Calculated properties

## ScVCrSn in F4̄3m
r²SCAN results
maximum local magnetic moment: 3.63 μB
μ0M: 0.00 T
energy of the lowest non-ferromagnetic order relative to the ferromagnetic state: -576 meV per magnetic atom

## Be₂(BO₃)(OH)·H₂O in P1
r²SCAN results
B0: 78 GPa

## FeRu₃Si₄ in R3̄m
r²SCAN results
G: 106 GPa
elastic modulus (E): 281 GPa

## InGeAsSe in R3m
r²SCAN+rVV10 results
volume per atom: 26.7 Å³/atom